We ran GGA-PBEsol on the (100) surface of PdPb2Sn2 (P2/c) (18.1 Å film) and found that its electron work function is 3.93 eV.

We ran GGA-PBE on the (10-10) surface of BiPd (P63/mmc) (14.7 Å film) and found that its electron work function is 4.17 eV.

When a (1 1 0)-oriented surface of tetragonal niobium phosphide (NbP) (No. 109) (5.9-Å-thick slab) is calculated with rSCAN, the electron work function is 3.93 eV.

When hexagonal MgY2C2 (11-20) (No. 187) (5.6-Å-thick slab) is calculated with GGA-PBEsol, the electron work function is 3.28 eV.